Crystal; Space group; Theory; Result
Y3Mg3IrCu2; P-62m; DFT (r2SCAN); "unscreened plasma energy of the conduction electrons 3.50 eV; smallest principal Drude plasma energy ħω_p 2.82 eV; energy of the lowest plasmon mode 11.55 eV; −ε_1/ε_2 at 633 nm 0.60; solar absorptivity of the opaque material 37 %; visible transmittance T_vis at a film thickness of 10 nm 37 %"
TlInZrCl6; P-31c; r²SCAN+rVV10; "Zr 4d electron count per atom (filled states) 2.4; Cl 3p electron count per atom (filled states) 5.4; occupied Cl 3p band centre relative to the VBM -2.59 eV"
BaRh; R-3m; r²SCAN+rVV10; "Ba-5d N(E_F) per eV per Ba atom 0.50; Rh-4d N(E_F) per eV per Rh atom 1.42"
MgSn2F6; P21/c; DFT (r2SCAN); electron effective mass 1.20 m0
NiTiTe2; Pmna; r²SCAN+rVV10; "spectral reflectance R(λ) at 450 nm 42 %; spectral reflectance R(λ) at 550 nm 43 %; spectral reflectance R(λ) at 633 nm 44 %; spectral reflectance R(λ) at 650 nm 43 %"
HgCd2F6; P4_2/mnm; DFT (r2SCAN); electron effective mass 0.45 m0
CaCrF6; R-3; r²SCAN+U; single-crystal elastic constant C15 9.9 GPa
SrPtSbO6; P312; DFT (r2SCAN); "unsigned quadrupole coupling constant (QCC) of Sb 86.8 MHz; highest-frequency Sb NQR line 26.0 MHz; EFG V_zz (O) 9.55 ×10²¹ V/m²; η_Q(O) 0.96; unsigned quadrupole coupling constant (QCC) of O 5.91 MHz; highest-frequency O NQR line 1.57 MHz"
La2Si3; Cmcm; DFT (r2SCAN); "La-5d N(E_F) per eV per La atom 0.68; La-4f N(E_F) per eV per La atom 0.12; Si-3p N(E_F) per eV per Si atom 0.28"
YSc2Zr3N6; C2/m; DFT (r2SCAN); "avg. Bader charge (Y) 1.83 e; avg. Bader charge (Sc) 1.79 e; avg. Bader charge (Zr) 2.09 e; avg. Bader charge (N) -1.95 e"
Sr2ScPd4Sn3; P-4m2; DFT (r2SCAN); "single-crystal elastic constant C11 114 GPa; single-crystal elastic constant C12 50.1 GPa; single-crystal elastic constant C13 71.7 GPa; single-crystal elastic constant C33 115 GPa; single-crystal elastic constant C44 19.0 GPa; single-crystal elastic constant C66 25.5 GPa"
La2NiRhSn4; Amm2; DFT (r2SCAN); "single-crystal elastic constant C11 144 GPa; single-crystal elastic constant C12 45.2 GPa; single-crystal elastic constant C13 76.9 GPa; single-crystal elastic constant C22 120 GPa; single-crystal elastic constant C23 64.9 GPa; single-crystal elastic constant C33 130 GPa"